Simulation summary

dissociation of Zn(acac)* into Zn* and acac* on Ir(111), acac: acetylacetonate by harmonic transition-state theory on optB88-vdW//rev-vdW-DF2 (remark: the same calculation in rev-vdW-DF2 missed its lab check on barriers) → base-10 logarithm of the forward reaction rate constant in s⁻¹ at 200 °C 7.2, base-10 logarithm of the forward reaction rate constant in s⁻¹ at 300 °C 8.3, base-10 logarithm of the forward reaction rate constant in s⁻¹ at 400 °C 9.1, 300 °C reverse rate constant per site at unit coverages, log10(k/s⁻¹) 10.5
the reaction MoCp2Cl2* + BH2* → MoCp2Cl* + BH2Cl* on Mo(110) by harmonic transition-state theory on RPBE//rev-vdW-DF2 (remark: the barrier may be far too high, as the path may not begin at the reactant's lowest pose) → log10 of the forward rate constant in site⁻¹ s⁻¹ at 200 °C and unit coverages -4.5, log10 of the forward rate constant in site⁻¹ s⁻¹ at 300 °C and unit coverages -1.5, log10 of the forward rate constant in site⁻¹ s⁻¹ at 400 °C and unit coverages 0.7, 300 °C reverse rate constant per site at unit coverages, log10(k/s⁻¹) -15.4
CF₃(ads) → CF₂(ads) + F(ads) on the Ru(0001) surface by harmonic transition-state theory on r²SCAN+rVV10//rev-vdW-DF2 (remark: the same calculation in rev-vdW-DF2 missed its lab check on barriers) → base-10 logarithm of the forward reaction rate constant in s⁻¹ at 200 °C 11.6, base-10 logarithm of the forward reaction rate constant in s⁻¹ at 300 °C 11.8, base-10 logarithm of the forward reaction rate constant in s⁻¹ at 400 °C 12.0, 300 °C reverse rate constant per site at unit coverages, log10(k/s⁻¹) 6.2
CHCHCHCHCHO(ads) → CHCHCHCCHO(ads) + H(ads) on the Cu(111) surface by harmonic transition-state theory on r²SCAN+rVV10//rev-vdW-DF2 (remark: the same calculation in rev-vdW-DF2 missed its lab check on barriers) → base-10 logarithm of the forward reaction rate constant in s⁻¹ at 200 °C 1.3, base-10 logarithm of the forward reaction rate constant in s⁻¹ at 300 °C 3.3, base-10 logarithm of the forward reaction rate constant in s⁻¹ at 400 °C 4.8, 300 °C reverse rate constant per site at unit coverages, log10(k/s⁻¹) 6.9
formation of cyclo[CH(O)CHCHCHCHCH]* and H* from cyclo[CH(O)CH₂CHCHCHCH]* on the Rh(111) facet by harmonic transition-state theory on RPBE//rev-vdW-DF2 (remark: the saddle is mainly another motion than the bond's breaking) → base-10 logarithm of the forward reaction rate constant in s⁻¹ at 200 °C 8.8, base-10 logarithm of the forward reaction rate constant in s⁻¹ at 300 °C 9.5, base-10 logarithm of the forward reaction rate constant in s⁻¹ at 400 °C 10.0, 300 °C reverse rate constant per site at unit coverages, log10(k/s⁻¹) 4.6
step in which adsorbed CH₂CO and adsorbed O react to give adsorbed CHCO and adsorbed OH on Pt(111) by harmonic transition-state theory on RPBE//rev-vdW-DF2 → log10 of the forward rate constant in site⁻¹ s⁻¹ at 200 °C and unit coverages 0.7, log10 of the forward rate constant in site⁻¹ s⁻¹ at 300 °C and unit coverages 2.8, log10 of the forward rate constant in site⁻¹ s⁻¹ at 400 °C and unit coverages 4.4, 300 °C reverse rate constant per site at unit coverages, log10(k/s⁻¹) 2.5
CH₂CHCH(ads) → C₂H₂(ads) + CH₂(ads) on RhSi(011) with Si termination, MnP structure type, axes b < a < c by harmonic transition-state theory on RPBE//rev-vdW-DF2 → base-10 logarithm of the forward reaction rate constant in s⁻¹ at 200 °C -6.0, base-10 logarithm of the forward reaction rate constant in s⁻¹ at 300 °C -2.6, base-10 logarithm of the forward reaction rate constant in s⁻¹ at 400 °C -0.3, 300 °C reverse rate constant per site at unit coverages, log10(k/s⁻¹) 3.3
splitting of chemisorbed SiF₃CH₃ into adsorbed SiF₂CH₃ and a fluorine adatom on Si-terminated NiSi₂(111) by harmonic transition-state theory on RPBE//rev-vdW-DF2 (remark: the reactant is unbound in this method, so this means little) → base-10 logarithm of the forward reaction rate constant in s⁻¹ at 200 °C -3.4, base-10 logarithm of the forward reaction rate constant in s⁻¹ at 300 °C -0.7, base-10 logarithm of the forward reaction rate constant in s⁻¹ at 400 °C 1.2
the reaction TaHI4* + H* → TaI4* + H2* on Al-terminated Al3Ta(110) by harmonic transition-state theory on optB88-vdW//rev-vdW-DF2 (remark: the same calculation in rev-vdW-DF2 missed its lab check on barriers) → log10 of the forward rate constant in site⁻¹ s⁻¹ at 200 °C and unit coverages 1.0, log10 of the forward rate constant in site⁻¹ s⁻¹ at 300 °C and unit coverages 3.1, log10 of the forward rate constant in site⁻¹ s⁻¹ at 400 °C and unit coverages 4.6, 300 °C reverse rate constant per site at unit coverages, log10(k/s⁻¹) 0.1
the reaction Mo(NH)Cl3* + H* → Mo(NH)Cl2* + HCl* on Mo/N-terminated β-Mo2N(001) by harmonic transition-state theory on r²SCAN+rVV10//rev-vdW-DF2 (remark: the same calculation in rev-vdW-DF2 missed its lab check on barriers; the program warned about an electronic state; the saddle is mainly another motion than the bond's breaking) → log10 of the forward rate constant in site⁻¹ s⁻¹ at 200 °C and unit coverages -17.0, log10 of the forward rate constant in site⁻¹ s⁻¹ at 300 °C and unit coverages -11.5, log10 of the forward rate constant in site⁻¹ s⁻¹ at 400 °C and unit coverages -7.6, 300 °C reverse rate constant per site at unit coverages, log10(k/s⁻¹) 6.3
splitting of chemisorbed SiH₃CH₃ into adsorbed SiH₂CH₃ and a hydrogen adatom on Si-terminated MoSi₂(112) with the tetragonal structure by harmonic transition-state theory on r²SCAN+rVV10//rev-vdW-DF2 (remark: the same calculation in rev-vdW-DF2 missed its lab check on barriers) → base-10 logarithm of the forward reaction rate constant in s⁻¹ at 200 °C 8.4, base-10 logarithm of the forward reaction rate constant in s⁻¹ at 300 °C 9.0, base-10 logarithm of the forward reaction rate constant in s⁻¹ at 400 °C 9.3, 300 °C reverse rate constant per site at unit coverages, log10(k/s⁻¹) -0.8, common logarithm of the reaction probability per molecule striking the surface from the gas at 300 °C -3.2
the reaction AlI* → Al* + I* on Al/Sc-terminated Al3Sc(111) by harmonic transition-state theory on optB88-vdW//rev-vdW-DF2 (remark: the same calculation in rev-vdW-DF2 missed its lab check on barriers) → base-10 logarithm of the forward reaction rate constant in s⁻¹ at 200 °C 12.4, base-10 logarithm of the forward reaction rate constant in s⁻¹ at 300 °C 12.4, base-10 logarithm of the forward reaction rate constant in s⁻¹ at 400 °C 12.4, 300 °C reverse rate constant per site at unit coverages, log10(k/s⁻¹) 10.1, common logarithm of the reaction probability per molecule striking the surface from the gas at 300 °C 0.0
dissociation of adsorbed cyclo[CH(SiI₃)CHCHCHCH] into adsorbed Cp and adsorbed SiI₃ on Si-terminated C54-TiSi₂(111) by harmonic transition-state theory on rev-vdW-DF2 (remark: this method missed its lab check on barriers; a lower path, on which other bonds change too, may exist) → base-10 logarithm of the forward reaction rate constant in s⁻¹ at 200 °C 6.1, base-10 logarithm of the forward reaction rate constant in s⁻¹ at 300 °C 7.6, base-10 logarithm of the forward reaction rate constant in s⁻¹ at 400 °C 8.6, common logarithm of the reaction probability per molecule striking the surface from the gas at 300 °C -4.0
splitting of chemisorbed SiBr₂Cl into adsorbed SiBr₂ and a chlorine adatom on Si-terminated Mo₃Si(110) by harmonic transition-state theory on r²SCAN+rVV10//rev-vdW-DF2 (remark: the same calculation in rev-vdW-DF2 missed its lab check on barriers) → base-10 logarithm of the forward reaction rate constant in s⁻¹ at 200 °C 7.5, base-10 logarithm of the forward reaction rate constant in s⁻¹ at 300 °C 8.4, base-10 logarithm of the forward reaction rate constant in s⁻¹ at 400 °C 9.1, 300 °C reverse rate constant per site at unit coverages, log10(k/s⁻¹) 9.9
Al(CH₃CH(CH₂)CH₃)F₂* → AlF₂* + CH₃CH(CH₂)CH₃* over the Al/Ir-terminated IrAl (110) surface by harmonic transition-state theory on r²SCAN+rVV10//rev-vdW-DF2 (remark: the same calculation in rev-vdW-DF2 missed its lab check on barriers; an earlier saddle may be higher; no saddle was found on the path) → base-10 logarithm of the forward reaction rate constant in s⁻¹ at 200 °C 11.7, base-10 logarithm of the forward reaction rate constant in s⁻¹ at 300 °C 12.0, base-10 logarithm of the forward reaction rate constant in s⁻¹ at 400 °C 12.3, 300 °C reverse rate constant per site at unit coverages, log10(k/s⁻¹) 9.2, common logarithm of the reaction probability per molecule striking the surface from the gas at 300 °C 0.0
surface reaction Zn(C₂H₅)F_ads → ZnF_ads + C₂H₅_ads over W(110) by harmonic transition-state theory on r²SCAN+rVV10//rev-vdW-DF2 (remark: the same calculation in rev-vdW-DF2 missed its lab check on barriers; an adsorbate has partly split; no saddle, as the path falls straight to the products; further bonds break past the saddle) → base-10 logarithm of the forward reaction rate constant in s⁻¹ at 200 °C 12.4, base-10 logarithm of the forward reaction rate constant in s⁻¹ at 300 °C 12.1, base-10 logarithm of the forward reaction rate constant in s⁻¹ at 400 °C 11.9
reaction Al(EtCp)Cl* → AlCl* + (EtCp)* on Al-terminated RuAl(100) by harmonic transition-state theory on rev-vdW-DF2 (remark: this method missed its lab check on barriers; no saddle, and the path may rise further) → base-10 logarithm of the forward reaction rate constant in s⁻¹ at 200 °C 9.9, base-10 logarithm of the forward reaction rate constant in s⁻¹ at 300 °C 10.3, base-10 logarithm of the forward reaction rate constant in s⁻¹ at 400 °C 10.6, 300 °C reverse rate constant per site at unit coverages, log10(k/s⁻¹) 10.4
reaction HF* + O* → OH* + F* on Al-terminated θ-CuAl2(001) by harmonic transition-state theory on r²SCAN+rVV10//rev-vdW-DF2 (remark: the same calculation in rev-vdW-DF2 missed its lab check on barriers; a lower minimum lies just before the saddle) → log10 of the forward rate constant in site⁻¹ s⁻¹ at 200 °C and unit coverages 5.1, log10 of the forward rate constant in site⁻¹ s⁻¹ at 300 °C and unit coverages 6.3, log10 of the forward rate constant in site⁻¹ s⁻¹ at 400 °C and unit coverages 7.1
SiFCH₃* dissociation to SiCH₃* + F* over the Ru/Si-terminated CsCl-type RuSi(110) slab by harmonic transition-state theory on optB88-vdW//rev-vdW-DF2 (remark: the same calculation in rev-vdW-DF2 missed its lab check on barriers; no saddle, and the path may rise further) → base-10 logarithm of the forward reaction rate constant in s⁻¹ at 200 °C 6.4, base-10 logarithm of the forward reaction rate constant in s⁻¹ at 300 °C 7.5, base-10 logarithm of the forward reaction rate constant in s⁻¹ at 400 °C 8.3, 300 °C reverse rate constant per site at unit coverages, log10(k/s⁻¹) 12.4
surface reaction Al(CH₃)₂BrCl_ads → Al(CH₃)BrCl_ads + CH₃_ads on Al₃Ti(110), Al termination by harmonic transition-state theory on r²SCAN+rVV10//rev-vdW-DF2 (remark: the same calculation in rev-vdW-DF2 missed its lab check on barriers) → base-10 logarithm of the forward reaction rate constant in s⁻¹ at 200 °C 2.0, base-10 logarithm of the forward reaction rate constant in s⁻¹ at 300 °C 3.7, base-10 logarithm of the forward reaction rate constant in s⁻¹ at 400 °C 4.9, 300 °C reverse rate constant per site at unit coverages, log10(k/s⁻¹) -0.3
the reaction CHCHCHCHCHC* → CHCHCH* + CHCHC* on N/Ti-terminated TiN(100) by harmonic transition-state theory on RPBE//rev-vdW-DF2 (remark: the saddle has no imaginary mode on a rigid slab) → base-10 logarithm of the forward reaction rate constant in s⁻¹ at 200 °C -9.5, base-10 logarithm of the forward reaction rate constant in s⁻¹ at 300 °C -5.7, base-10 logarithm of the forward reaction rate constant in s⁻¹ at 400 °C -3.0, 300 °C reverse rate constant per site at unit coverages, log10(k/s⁻¹) 3.4
AlH(CH₃)₂I_ad → Al(CH₃)₂I_ad + H_ad on Al-terminated γ-TiAl (110) by harmonic transition-state theory on optB88-vdW//rev-vdW-DF2 (remark: the same calculation in rev-vdW-DF2 missed its lab check on barriers; an adsorbate has partly split; a reactant or product has no intact minimum) → base-10 logarithm of the forward reaction rate constant in s⁻¹ at 200 °C 13.0, base-10 logarithm of the forward reaction rate constant in s⁻¹ at 300 °C 13.1, base-10 logarithm of the forward reaction rate constant in s⁻¹ at 400 °C 13.1
reaction Pt(CH3)3(Cp)* → Pt(cyclo[CCHCHCHCH])(CH3)3* + H* on Si-terminated PtSi(011) (axes b < a < c) by harmonic transition-state theory on optB88-vdW//rev-vdW-DF2 (remark: the same calculation in rev-vdW-DF2 missed its lab check on barriers) → base-10 logarithm of the forward reaction rate constant in s⁻¹ at 200 °C 6.5, base-10 logarithm of the forward reaction rate constant in s⁻¹ at 300 °C 7.5, base-10 logarithm of the forward reaction rate constant in s⁻¹ at 400 °C 8.2, 300 °C reverse rate constant per site at unit coverages, log10(k/s⁻¹) -6.2, common logarithm of the reaction probability per molecule striking the surface from the gas at 300 °C -2.8
reaction Ta(NH2)Cp(CO)* → TaCp(CO)* + NH2* on N-terminated ε-TaN(10-11) by harmonic transition-state theory on rev-vdW-DF2 (remark: this method missed its lab check on barriers) → base-10 logarithm of the forward reaction rate constant in s⁻¹ at 200 °C 5.6, base-10 logarithm of the forward reaction rate constant in s⁻¹ at 300 °C 7.0, base-10 logarithm of the forward reaction rate constant in s⁻¹ at 400 °C 8.0, 300 °C reverse rate constant per site at unit coverages, log10(k/s⁻¹) 0.9